r²SCAN+rVV10 predicts that Ag diffusion along the coincidence interface of Cu(111) with two sheets of graphene (cell matching 12:13, misorientation 16.1°, strain on graphene -1.5%/-1.5%) (remark: the same calculation in r2SCAN missed its lab check; an idealized interface) has a relative energy of substitutional Ag, referenced to the most stable Ag state there of 0.00 eV, a ΔE(Ag_Cu–V_Cu) vs. the lowest-energy Ag configuration there of 0.80 eV and an interstitial or interstitialcy Ag defect energy, with the most stable Ag state there as zero of 0.92 eV.